DFT results

compound  space group  system  method  result  experiment
In2AlN3  P3m1  Hg substituting for Al, 1 in 4  PBEsol  unit-cell edge length a 3.429 Å; c 8.395 Å; average distance from the dopant site to its 4 nearest neighbors 2.288 Å; relative change in volume per atom 3.501 %  -
Al2GaP3  Imm2  -  PBEsol  unit-cell edge length a 3.861 Å; b lattice parameter 11.58 Å; c 5.456 Å; volumetric mass density 2.949 g/cm^3; avg. NN distance rNN 2.362 Å; shortest nearest-neighbor distance 2.361 Å  -
1T-TiTe2  P-3m1  -  r2SCAN+D3(BJ)  unit-cell edge length a 3.781 Å; c 6.547 Å  a = 3.766, c = 6.491 Å (octahedral coordination)
ullmannite NiSbS  -  -  PBE  unit-cell edge length a 5.956 Å; volumetric mass density 6.682 g/cm^3; avg. NN distance rNN 2.441 Å; shortest nearest-neighbor distance 2.378 Å  a = 5.91 Å (ullmannite, X-ray diffraction), density 6.7 g/cm³ (ullmannite)
GaAl5N6  P31m  C replacing N (site 3 of 3), 5.56% C substitution  PBEsol  unit-cell edge length a 5.420 Å; c 5.054 Å; average distance from the dopant site to its 4 nearest neighbors 1.959 Å; relative change in volume per atom 0.988 %  -
MoN  P63/mmc  W replacing Mo (site 1 of 2), 25% W substitution  r2SCAN  unit-cell edge length a 2.846 Å; c 11.44 Å; average distance from the dopant site to its 6 nearest neighbors 2.122 Å; relative change in volume per atom 0.488 %  -
TaSi5C6  P3m1  P substituting for C (site 3 of 6), 1 in 24  PBE  unit-cell edge length a 3.158 Å; c 15.85 Å; average distance from the dopant site to its 4 nearest neighbors 2.169 Å; relative change in volume per atom 2.338 %  -
WGeSi  I4mm  Al replacing Ge, 11.1% Al substitution  PBEsol  unit-cell edge length a 3.249 Å; c 8.024 Å; average distance from the dopant site to its 10 nearest neighbors 2.665 Å; relative change in volume per atom -0.028 %  -
Hg4TeS3  P-43m  Cl substituting for Te, 1 in 4  r2SCAN  unit-cell edge length a 6.087 Å; average distance from the dopant site to its 4 nearest neighbors 2.875 Å; relative change in volume per atom -0.275 %  -
Hf  P6/mmm  -  LDA  unit-cell edge length a 4.860 Å; c 3.032 Å; volumetric mass density 14.34 g/cm^3; avg. NN distance rNN 2.881 Å; shortest nearest-neighbor distance 2.806 Å  Hf (hcp, P63/mmc): density 13.3 g/cm³ (298 K)
GaAl5  C2/m  -  PBEsol  unit-cell edge length a 12.41 Å; b lattice parameter 2.912 Å; c 5.612 Å  -
AlLiSi  P4/nmm  Cd replacing Al, 6.25% Cd substitution  r2SCAN  unit-cell edge length a 3.999 Å; c 6.714 Å; average distance from the dopant site to its 12 nearest neighbors 2.876 Å; relative change in volume per atom 0.692 %  -